Computed values

Formula & Space group & System & Theory & Result \\
\hline
monoclinic CCl$_3$F$_3$Ge & C2/m, #12 & using the CCl$_3$F$_3$Si cell parameters & HSE06+BSE & binding energy of the lowest direct exciton 2.543 eV; energy of the lowest bright exciton 4.033 eV; refractive index at 589 nm with excitons 1.702 \\
H2CdF4 & C2/m & at 5 GPa & HSE06+BSE & binding energy of the lowest direct exciton 1.148 eV; refractive index at 589 nm with excitons 1.544 \\
triclinic C$_5$H$_3$BrN$_2$O$_2$ & P1, #1 & pressurized to 4 GPa & HSE06+BSE & binding energy of the lowest direct exciton 1.947 eV; energy of the lowest bright exciton 2.357 eV \\
wurtzite-derived Mg$_2$PN$_3$ & - & uniaxial strain ∥ [010]: +2.4%, transverse dimensions constant & HSE06+BSE & binding energy of the lowest direct exciton 0.600 eV; refractive index at 589 nm with excitons 2.120 \\
orthorhombic CdRb$_2$CsF$_5$ & Immm, #71 & -0.75% (100) biaxial strain & HSE06+BSE & binding energy of the lowest direct exciton 1.296 eV; energy of the lowest bright exciton 5.539 eV; refractive index at 589 nm with excitons 1.551 \\
orthorhombic ZrHfBa$_2$F$_{12}$ & C222, #21 & +1.5% (100) biaxial strain & HSE06+BSE & binding energy of the lowest direct exciton 2.466 eV; energy of the lowest bright exciton 7.259 eV; refractive index at 589 nm with excitons 1.617 \\
monoclinic Si$_2$H$_2$Cl$_4$ & P2$_1$/c, #14 & - & HSE06+BSE & binding energy of the lowest direct exciton 1.749 eV; refractive index at 589 nm with excitons 1.858 \\
monoclinic C$_2$H$_{12}$Ga$_2$N$_2$ & P2$_1$/c, #14 & pressurized to 1.5 GPa & HSE06+BSE & binding energy of the lowest direct exciton 1.064 eV; energy of the lowest bright exciton 5.048 eV; refractive index at 589 nm with excitons 1.885 \\
orthorhombic CH$_3$SiNO & Pnma, #62 & - & HSE06+BSE & binding energy of the lowest direct exciton 2.703 eV; energy of the lowest bright exciton 5.669 eV; refractive index at 589 nm with excitons 1.704 \\
cubic WK$_3$O$_4$F & P-43m, #215 & - & HSE06+BSE & binding energy of the lowest direct exciton 2.538 eV; energy of the lowest bright exciton 4.071 eV; refractive index at 589 nm with excitons 1.629 \\
hexagonal LiICl$_2$ & P6$_3$/mmc, #194 & - & G0W0+BSE & binding energy of the lowest direct exciton 1.041 eV \\
monoclinic C$_4$H$_8$N$_2$O$_4$ & C2/m, #12 & +3.6% shear, axes [100] and [010] & HSE06+BSE & binding energy of the lowest direct exciton 2.840 eV; energy of the lowest bright exciton 3.513 eV \\